First-principles data

PBEsol (partly with r2SCAN force constants) + T-matrix and Boltzmann transport predicts that a Gd-for-C substitution (Gd_C) in beta-SiC (charge state +3, off-center Gd, free-carrier scattering neglected, defect concentration 1×10²⁰ cm⁻³) (remark: the same calculation in r2SCAN missed its lab check on dopants that give free carriers; the defect's scattering is probably a little low; from a small supercell, whose images affect the defect strongly) has an avg. phonon-defect relaxation rate 1/τ_def (f = 2 THz) of 17 ns⁻¹, an avg. phonon-defect relaxation rate 1/τ_def (f = 3 THz) of 97 ns⁻¹, an avg. phonon-defect relaxation rate 1/τ_def (f = 4 THz) of 280 ns⁻¹, an avg. phonon-defect relaxation rate 1/τ_def (f = 6 THz) of 120 ns⁻¹, an avg. phonon-defect relaxation rate 1/τ_def (f = 8 THz) of 200 ns⁻¹ and an avg. phonon-defect relaxation rate 1/τ_def (f = 12 THz) of 200 ns⁻¹.